Computed values

When the Te_Se⁰ defect (site 2 of 2) in Ge4SSe2Te (#6) (32-atom host supercell, chemical potentials taken from the elemental phases) is calculated with PET-OMAD-S (machine-learned potential) (remark: doubtful: it includes the strain energy of another functional's geometry), the E_f is 0.33 eV.
We ran vdW-DF2 on the v_Mg⁰ defect in fcc Mg (36-atom host supercell, chemical potentials taken from the elemental phases) (remark: doubtful: it includes the strain energy of another functional's geometry) and found that its E_f is 0.58 eV. Experimentally, Mg (P63/mmc) has a vacancy formation energy of 0.9 eV.
We ran DFT-LDA on a neutral Cd-on-Zn antisite (site 1 of 2) in MgCd3Zn2O6 (P3m1) (36-atom cell, from the pure elements) (remark: doubtful: it includes the strain energy of another functional's geometry) and found that its E_f is 0.48 eV.
When the Si_C⁰ defect (site 1 of 2) in Si6GeC5 (#157) (36-atom host supercell, chemical potentials taken from the elemental phases) is calculated with GGA-PBE, the E_f is 3.09 eV.
When the v_Se⁰ defect (site 2 of 5) in TeSe5 (#1) (30-atom host supercell, Te-rich regime) is calculated with PBEsol+D3(BJ) (remark: doubtful: it includes the strain energy of another functional's geometry), the E_f is 1.61 eV.
We ran PET-OMat-S (machine-learned potential) on the v_Ge⁰ defect in Si4C3Ge (#115) (32-atom host supercell, chemical potentials taken from the elemental phases) and found that its E_f is -2.31 eV.
When a neutral H interstitial in rutile SnO2 (P42/mnm) (24-atom cell, Sn-rich) is calculated with PET-OMAD-S (machine-learned potential), the E_f is 0.42 eV.
When the v_N⁰ defect (next to 1 In and 5 Sc) in Sc4InN5 (#87) (30-atom host supercell, chemical potentials taken from the elemental phases) is calculated with BLYP (remark: doubtful: it includes the strain energy of another functional's geometry), the E_f is 3.34 eV.
When the Li_i⁰ defect in InGaAl2O6 (#146) (40-atom host supercell, chemical potentials taken from the elemental phases) is calculated with WC (remark: doubtful: it includes the strain energy of another functional's geometry), the E_f is 1.03 eV.
When the v_In⁰ defect (site 1 of 2) in InAl2N3 (#156) (36-atom host supercell, chemical potentials taken from the elemental phases) is calculated with GGA-PBEsol, the E_f is 5.87 eV.
We ran DFT-LDA on the v_O⁰ defect (3-fold site) in SnSiO4 (#113) (24-atom host supercell, chemical potentials taken from the elemental phases) (remark: doubtful: it includes the strain energy of another functional's geometry) and found that its E_f is 4.54 eV.
We ran GGA-PBEsol on the v_O⁰ defect (next to 3 Al and 1 Zn) in MgZnAl4O8 (#216) (28-atom host supercell, chemical potentials taken from the elemental phases) and found that its E_f is 5.86 eV.
When a neutral H interstitial in Ga4Al4P5As3 (Cm) (32-atom cell, from the pure elements) is calculated with TPSS (remark: doubtful: it includes the strain energy of another functional's geometry), the E_f is 2.03 eV.
We ran GGA-PBE on the B_Al⁰ defect in FeAl2B6 (#12) (27-atom host supercell, chemical potentials taken from the elemental phases) (remark: doubtful: it includes the strain energy of another functional's geometry) and found that its E_f is 2.30 eV.
When a neutral Hf vacancy in HfN (I4/mmm) (under +0.75% of biaxial strain in the (001) plane, 32-atom cell, N-rich) is calculated with r2SCAN meta-GGA, the E_f is -2.06 eV.
When a neutral Pt interstitial in BaPtSi3 (I4mm) (25-atom cell, from the pure elements) is calculated with r2SCAN meta-GGA, the E_f is 0.81 eV.